DFT results

| Formula | System | Functional | Remark | Ta(attacked)–O(leaving) distance [Å] | Ta(attacked)–Cl(molecule) distance [Å] | Cl–H distance (Cl from the molecule, H the transferred atom) [Å] | Leaving O–transferred H separation [Å] |
|---|---|---|---|---|---|---|---|
| amorphous Ta2O5 | reaction Ta-O + HCl → Ta-Cl + H-O of one molecule with one Ta-O bond, at one 2.01 Å bond picked for a low transition state, with the attacked Ta bonded to 5 O, and the leaving O to 3 Ta at angles of 100° and 141° to the bond, in the product | r2SCAN+rVV10 | a learned potential made the glass; the attacked bond doesn't fully break | 2.24 | 2.47 | 1.90 | 1.00 |